Simulation summary

Within MACE-MPA-0 (machine-learned potential), the neutral Rb self-interstitial in Mg4RbSb3 (space group P4/mmm) (32-atom cell, from the pure elements) is found to have a formation energy of 0.76 eV. Within HSE06 hybrid DFT, a substitutional Cd impurity at the Mg site (site 3 of 3) in GaIn6Mg5 (space group Immm) (6.67% Cd) is found to have a D(E) averaged from about 0.4 eV below to about 0.4 eV above E_F of 0.354 states/eV per atom. SnAuPt4 (space group P2_1/m) was studied in r²SCAN+SOC, where its D(E) averaged from about 0.4 eV below to about 0.4 eV above E_F equals 0.510 states/eV per atom. Within PET-OMAD-S (machine-learned potential), AlGaPSb (space group Cm) is found to have a formation enthalpy of -0.25 eV/atom. A neutral Ge vacancy (next to 1 Si and 3 Sn) in Si8Ge3Sn5 (space group P1) (32-atom cell, from the pure elements) was studied in mBEEF (remark: doubtful: it includes the strain energy of another functional's geometry), where its formation energy equals 2.15 eV. Within MS1, the (110) surface of MoGeO4 (space group I41md) (6.8 Å film) is found to have a theoretical direct band gap of 1.168 eV. A neutral Si-on-Mo antisite defect (14-fold site) in Mo3Si4 (space group I4/mmm) (35-atom cell, Si-rich) was studied in r2SCAN meta-GGA, where its formation energy equals 1.60 eV. Within HSE06 hybrid DFT, a (0001)-oriented film of RhIr3 (about 11 Å thick, with Zn for the outermost Ir) is found to have a theoretical bandgap of 0.00 eV. A neutral Ga vacancy defect (10-fold site) in Al2Ga4Ag2Mg3 (space group P-3m1) (44-atom cell, from the pure elements) was studied in r2SCAN meta-GGA (remark: doubtful), where its formation energy equals 0.07 eV. The (010) surface of In3GaN2As2 (space group Cm) (9.6 Å film) was studied in r2SCAN meta-GGA, where its surface energy per unit area equals 0.64 J/m². Within r²SCAN+rVV10, a neutral Cr-on-Mo antisite defect in PtCrMo2N (space group P4/mmm) (30-atom cell) (remark: doubtful) is found to have a D(E) averaged from about 0.4 eV below to about 0.4 eV above E_F of 0.699 states/eV per atom, a spin polarization ratio near the Fermi energy of -1.10 %, a total spin moment per cell of 8.899 Bohr magnetons and a largest single-site spin moment (m_max) of 2.509 Bohr magnetons. Within PBEsol+DMFT, a neutral Co vacancy defect (next to 12 Co) in Co7Mn (space group Fm-3m) (32-atom cell) is found to have a maximum dynamically screened moment of a d shell in the paramagnetic state of 2.512 Bohr magnetons and an instantaneous d-shell moment (maximum over sites) of 3.006 Bohr magnetons. Within r²SCAN+SOC, the (110) surface of MgSc5Pt4 (space group P4/mmm) (9.4 Å film) is found to have a vacuum work function of 3.69 eV. Within DD-r²SCANH, ThCaI6 (space group R-3) is found to have a theoretical width of the largest electronic gap close to E_F of 4.991 eV and a theoretical E_LUMO − E_HOMO of 4.991 eV. Within GGA-PBEsol, the (110) surface of InRuZrSc (space group P4mm) (11.4 Å film) is found to have a vacuum work function of 4.17 eV. Within vdW-DF2, a neutral Sb interstitial in FeNiSb6 (space group C2/m) (32-atom cell, from the pure elements) (remark: doubtful: it includes the strain energy of another functional's geometry) is found to have a formation energy of 2.95 eV.